With RPBE, we obtain for B diffusion along the bcc W Σ5[001](310) STGB (remark: the same calculation in r2SCAN missed its lab check) a B_i migration barrier, [001] direction of 2.67 eV and a B_i migration barrier, [1-30] direction of 2.67 eV.

Calculations on B diffusion along the Σ3 (112)[1-10] symmetric tilt grain boundary in bcc Mo with PBEsol (remark: the same calculation in r2SCAN missed its lab check) yield a B_i migration barrier, [1-10] direction of 1.80 eV and a B_i migration barrier, [11-1] direction of 1.81 eV.

Calculations on diffusion of B along the Σ11 (113)[1-10] symmetric tilt GB in fcc Rh with RPBE (remark: the same calculation in r2SCAN missed its lab check) yield a B_i migration barrier, [1-10] direction of 1.81 eV and a B_i migration barrier, [33-2] direction of 2.13 eV.